First-principles data

compound	space group	method	result
LaMnSiN	P4/nmm, No. 129	PBEsol	lattice parameter along the a axis 3.771 angstrom; c-axis lattice parameter 8.560 angstrom; ρ 6.438 g/cm³; ⟨d_NN⟩ 2.093 angstrom; shortest center-to-vertex distance in the Si coordination polyhedron 1.786 angstrom; longest Si bond length in the first coordination shell 1.786 angstrom
Cu2Sn2Te3	P21/c	PBEsol	lattice parameter along the a axis 6.558 angstrom; b 8.568 angstrom; c-axis lattice parameter 7.124 angstrom; ρ 7.305 g/cm³; ⟨d_NN⟩ 2.699 angstrom; ∠(a, c) of the conventional cell 121.9 degrees